PBEsol on HSE06 geometries run on zinc-blende SiGe in F-43m, Ag on Si's site, an ordered alloy, charge -2, spin 1/2, about C1 symmetry, nucleus: Ge with 3 Si at 2.37 to 2.39 Å and 1 Ag at 2.49 Å, with the most spin finished: spin density integrated over the atom's Voronoi cell = 0.177 electrons
HSE06 run on HfO₂ in Pca2₁, tantalum–lanthanum defect pair (TaHf–LaHf), charge -1, spin 1/2, about C1 symmetry, nucleus: Hf with 7 O at 2.04 to 2.24 Å, 3.51 Å from the atom with the most spin (remark: the electron may be partly the host's own) finished: spin density integrated over the atom's Voronoi cell = 0.004 electrons, d-projected spin magnetization within the atom's PAW sphere = 0.002 electrons
DD-PBE0 on HSE06 geometries run on rutile O₂Sn in P4₂/mnm, vacancy–tantalum defect pair (VSn–TaSn), charge -2, spin 1/2, about C1 symmetry, nucleus: Ta with 6 O at 1.82 to 2.15 Å, part of the defect, 5.03 Å from the atom with the most spin finished: spin density integrated over the atom's Voronoi cell = 0.000 electrons
HSE06 run on diamond-cubic Ge in Fd3̄m, gold at a substitutional site (AuGe), at the measured lattice, charge 0, spin 1/2, about Cs symmetry, nucleus: Ge with 4 Ge at 2.44 to 2.45 Å, 2.44 Å from the atom with the most spin, mean of 2 alike (remark: sensitive to the k-mesh) finished: spin density integrated over the atom's Voronoi cell = 0.041 electrons, site-projected net spin of s character (PAW sphere) = 0.002 electrons, Np↑ − Np↓ in the atom's PAW sphere = 0.019 electrons, d-projected spin magnetization within the atom's PAW sphere = 0.003 electrons
DD-PBE0 on HSE06 geometries run on wurtzite AlN in P6₃mc, silicon–scandium defect pair (SiAl–ScAl), charge 0, spin 1/2, about C1 symmetry, nucleus: Sc with 4 N at 2.05 to 2.13 Å, part of the defect and with the most spin finished: spin density integrated over the atom's Voronoi cell = 0.358 electrons
DD-PBE0 on HSE06 geometries run on 4H-CSi in P6₃mc, gold substituting for silicon (AuSi), 4H polytype, charge -1, spin 1, on the hexagonal site of Si, about Cs symmetry, nucleus: Au with 4 C at 2.13 to 2.14 Å, part of the defect and with the most spin (remark: the ground state is unsure) finished: spin density integrated over the atom's Voronoi cell = 0.447 electrons
HSE06 run on alpha-Al₂O₃, gallium–carbon defect pair (GaAl–CAl), charge 0, spin 1/2, about C1 symmetry, nucleus: Al with 6 O at 1.75 to 2.17 Å, 3.15 Å from the atom with the most spin, mean of 2 alike (remark: this charge is never the stable one) finished: spin density integrated over the atom's Voronoi cell = 0.007 electrons, site-projected net spin of s character (PAW sphere) = 0.002 electrons, Np↑ − Np↓ in the atom's PAW sphere = 0.002 electrons, d-projected spin magnetization within the atom's PAW sphere = 0.001 electrons
PBEsol on HSE06 geometries run on HfZrO4 in Pc, Mg on Hf's site next to Ta on Hf's site, polar orthorhombic phase, Hf and Zr in alternate (001) planes, charge -2, spin 1/2, about C1 symmetry, nucleus: Mg with 6 O at 2.07 to 2.30 Å, part of the defect, 3.59 Å from the atom with the most spin finished: spin density integrated over the atom's Voronoi cell = 0.000 electrons
DD-PBE0 on HSE06 geometries run on hexagonal GeO₂, hafnium–hafnium defect pair (HfGe–HfGe), charge +1, spin 1/2, about C1 symmetry, nucleus: Hf with 4 O at 1.91 to 2.09 Å, part of the defect, 2.09 Å from the atom with the most spin (remark: a lower, rearranged state exists) finished: spin density integrated over the atom's Voronoi cell = -0.005 electrons
PBEsol on HSE06 geometries run on monoclinic O₂Zr in P2₁/c, fluorine–niobium defect pair (Fᵢ–Nb_{Zr}), charge -2, spin 1, about C1 symmetry, nucleus: F with 3 Zr at 2.20 to 2.40 Å and 5 O at 2.30 to 2.53 Å, part of the defect, 3.28 Å from the atom with the most spin finished: spin density integrated over the atom's Voronoi cell = 0.008 electrons
HSE06 run on beta-N₄Si₃, silver substituting for silicon (AgSi), charge +1, spin 2, about Cs symmetry, nucleus: Si with 4 N at 1.71 to 1.74 Å, 4.14 Å from the atom with the most spin, mean of 2 alike (remark: the ground state is unsure) finished: spin density integrated over the atom's Voronoi cell = 0.003 electrons, site-projected net spin of s character (PAW sphere) = -0.002 electrons, Np↑ − Np↓ in the atom's PAW sphere = -0.004 electrons, d-projected spin magnetization within the atom's PAW sphere = 0.007 electrons
r2SCAN on HSE06 geometries run on cubic InP in F4̄3m, silicon substituting for phosphorus (SiP), charge 0, spin 1/2, about Cs symmetry, nucleus: P with 4 In at 2.56 to 2.59 Å, 4.14 Å from the atom with the most spin, mean of 2 alike (remark: sensitive to the k-mesh) finished: spin density integrated over the atom's Voronoi cell = 0.053 electrons
r2SCAN on HSE06 geometries run on diamond cubic Si in Fd-3m, Bi on Si's site next to C on Si's site, charge 0, spin 1/2, about C3v symmetry, nucleus: Si with 4 Si at 2.35 to 2.36 Å, 5.6 Å from the atom with the most spin, mean of 3 alike finished: spin density integrated over the atom's Voronoi cell = 0.009 electrons
r2SCAN on HSE06 geometries run on cubic diamond (C), ruthenium at a substitutional site (RuC), charge -1, spin 1/2, about C3v symmetry, nucleus: C with 3 C at 1.49 to 1.50 Å and 1 Ru at 1.81 Å, 1.81 Å from the atom with the most spin finished: spin density integrated over the atom's Voronoi cell = 0.219 electrons
PBEsol on HSE06 geometries run on cubic GaP, lithium substituting for gallium (LiGa), charge -1, spin 1/2, about C3v symmetry, nucleus: P with 4 Ga at 2.36 to 2.38 Å, 3.75 Å from the atom with the most spin, mean of 3 alike finished: spin density integrated over the atom's Voronoi cell = 0.041 electrons
DD-PBE0 on HSE06 geometries run on rutile O₂Ti in P4₂/mnm, technetium substituting for titanium (TcTi), charge -1, spin 1, about D2h symmetry, nucleus: Ti with 6 O at 1.92 to 1.98 Å, 3.6 Å from the atom with the most spin, mean of 4 alike finished: spin density integrated over the atom's Voronoi cell = 0.005 electrons
r2SCAN on HSE06 geometries run on alpha-quartz SiO2 in P3221, Cd on Si's site, charge +1, spin 3/2, about C1 symmetry, nucleus: Cd with 5 O at 2.02 to 2.49 Å, part of the defect, 3.08 Å from the atom with the most spin (remark: a lower, rearranged state exists) finished: spin density integrated over the atom's Voronoi cell = 0.006 electrons
PBEsol on HSE06 geometries run on zinc-blende GaAs in F-43m, Te on As's site next to a vacancy of Ga, charge 0, spin 1, about C3v symmetry, nucleus: Ga with 4 As at 2.45 to 2.46 Å, 4.82 Å from the atom with the most spin, mean of 6 alike (remark: the ground state is unsure; probably depends on the cell's size) finished: spin density integrated over the atom's Voronoi cell = 0.001 electrons
DD-PBE0 on HSE06 geometries run on hafnon (HfO₄Si), nickel substituting for hafnium (NiHf), charge -1, spin 3/2, about Cs symmetry, nucleus: Ni with 6 O at 1.99 to 2.13 Å, part of the defect and with the most spin finished: spin density integrated over the atom's Voronoi cell = 2.206 electrons
HSE06 run on C-type O₃Y₂, vacancy–nitrogen defect pair (VY–NO), charge 0, spin 1, on the Y site with 6 O at a mean 2.28 Å, about C1 symmetry, nucleus: Y with 5 O at 2.18 to 2.31 Å and 1 N at 2.75 Å, 2.75 Å from the atom with the most spin finished: spin density integrated over the atom's Voronoi cell = 0.019 electrons, site-projected net spin of s character (PAW sphere) = 0.002 electrons, Np↑ − Np↓ in the atom's PAW sphere = 0.010 electrons, d-projected spin magnetization within the atom's PAW sphere = 0.009 electrons, f-projected spin magnetization within the atom's PAW sphere = 0.002 electrons
PBEsol on HSE06 geometries run on sinoite (N₂OSi₂), nitrogen–boron defect pair (NO–BSi), charge -1, spin 1/2, about C1 symmetry, nucleus: Si with 4 N at 1.69 to 1.75 Å, 1.69 Å from the atom with the most spin finished: spin density integrated over the atom's Voronoi cell = 0.017 electrons
r2SCAN on HSE06 geometries run on hexagonal La₂O₃ in P3̄m1, nitrogen–nitrogen defect pair (NO–NO), charge +1, spin 1/2, on the O site with 6 La at a mean 2.73 Å and the O site with 4 La at a mean 2.39 Å, about Cs symmetry, nucleus: La with 6 O at 2.33 to 2.86 Å and 2 N at 2.50 to 2.94 Å, 2.94 Å from the atom with the most spin (remark: this charge is never the stable one) finished: spin density integrated over the atom's Voronoi cell = 0.044 electrons
HSE06 run on bixbyite In2O3 in Ia-3, Cd on In's site, charge 0, spin 1/2, on the In site with 6 O at a mean 2.19 Å, about C2 symmetry, nucleus: In with 6 O at 2.13 to 2.24 Å, 2.24 Å from the atom with the most spin, mean of 2 alike finished: spin density integrated over the atom's Voronoi cell = -0.004 electrons, site-projected net spin of s character (PAW sphere) = -0.003 electrons, Np↑ − Np↓ in the atom's PAW sphere = -0.003 electrons